Simulation summary

InGaSbBi (R3m) | DFT-PBEsol (remark: without LO-TO splitting) | top zone-centre optical mode 194 cm⁻¹
tetragonal ordered Hf0.5Ti0.5O2 (I-4m2), (100) slab, 7.8-Å-thick slab | PET-OMat-S (machine-learned potential) | surface energy γ 0.67 J/m^2
rhombohedral ordered Sn0.5Ge0.25Si0.25 (R-3m) | GFN1-xTB (tight binding) | bulk elastic modulus 51 GPa
Mg2SnS3 (P-3m1), (10-10) surface, 13.1 Å film | DFT-r2SCAN | surface energy γ 0.66 J/m^2
cubic Ba2AgSb (Fm-3m), (110) slab, 11.6-Å-thick slab | SevenNet-0 (machine-learned potential) | surface energy γ 0.28 J/m^2
In3P2As (Imm2), neutral As vacancy, 30-atom cell, from the pure elements | SevenNet-0 (machine-learned potential) | formation energy 1.75 eV
monoclinic PdAg2 (C2/m), (100) slab, 9.2-Å-thick slab | DFT-PBE | near-Fermi-level density of states (DOS, window half-width ≈ 0.2 eV) 0.306 states/eV per atom
rhombohedral ordered Sc0.5In0.5N (R-3m) | PET-OMAD-S+D3(BJ) (machine-learned potential) | average volume per atom 11.6 Å^3/atom
LaY3O6 (P3m1), (11-20) surface, 3.7 Å film | DFT-r2SCAN | surface energy γ 1.20 J/m^2
InGaTe2 (R-3m), (11-20) surface, 8.5 Å film | r2SCAN+rVV10 (remark: doubtful: it includes the strain energy of another functional's geometry) | surface energy γ 0.34 J/m^2
rhombohedral Sb2Se2Te (R3m), 2D form, 2 ML | PBE+D3(BJ) (remark: doubtful) | EA 4.21 eV
In2CrO6 (P-31m) | PW91 | average volume per atom 11.7 Å^3/atom